r²SCAN run on Sc7Cu2Se2 in Imm2 finished: density of states at the Fermi energy = 0.70 per eV per atom
r2SCAN+rVV10 run on RbCuPaSe3 in Cmcm finished: formation energy per atom = -1.37 eV/atom
r2SCAN+rVV10 run on La5Bi4Te in Immm finished: atomic volume = 35.8 A^3/atom
r²SCAN run on orthorhombic Ga4PdCa in Pmma, No. 51 finished: width of the hyperbolic region = 0.00 eV, mean imaginary part of the interband dielectric function from 800 to 2500 nm = 38
r²SCAN run on tetragonal SnAu14Ag in P4/mmm, No. 123 finished: volume-specific absorption cross-section σ_abs/V of a small sphere in H₂O (400–700 nm) = 27 μm²/μm³, volume-specific absorption cross-section σ_abs/V of a small sphere in H₂O (700–1350 nm) = 1.8 μm²/μm³
r²SCAN run on monoclinic Zn11ScGe in C2/m, No. 12 finished: density of states at the Fermi energy = 0.25 per eV per atom
r²SCAN run on orthorhombic Zn3CuLa2 in Fmmm, No. 69 finished: unscreened Drude plasma frequency ħω_p = 3.86 eV, minimum principal-axis bare plasma energy ħω_p,min = 3.74 eV, lowest-energy plasmon = 12.15 eV, quasi-static Q_LSPR (−ε_1/ε_2) at 633 nm = 0.73, solar-weighted absorptance of an optically thick sample = 33 %, daylight transmission at 10 nm thickness = 32 %
r²SCAN run on tetragonal RhFe3 in P4/mmm, No. 123 finished: average Fe Bader charge = 0.23 e, average Rh Bader charge = -0.70 e
r2SCAN+rVV10 run on triclinic C24H27N3O8SZn in P1, No. 1 finished: ΔE_hull = 188 meV per atom, cohesive energy (E_coh) = 4.86 eV/atom, density = 1.66 g cm⁻³
HSE06 run on orthorhombic SnLa2S5 in Pbam, No. 55 finished: calculated electronic band gap = 0.59 eV
r2SCAN+U run on monoclinic CrTlP2O7 in P21/c, No. 14 finished: V_zz(Tl) = -6.08 ×10²¹ V/m², quadrupole asymmetry parameter for thallium = 0.46, V_zz(Cr) = 0.63 ×10²¹ V/m², quadrupole asymmetry parameter for chromium = 0.52, magnitude of the Cr quadrupole coupling constant = 2.27 MHz, highest zero-field quadrupole resonance frequency of the Cr nuclei = 1.19 MHz
r2SCAN shifted to the HSE06 gap run on tetragonal Y5LiS8 in I-4, No. 82 finished: n_o(589 nm) = 2.76, refractive index n in the crystallographic c direction at λ = 589 nm = 2.79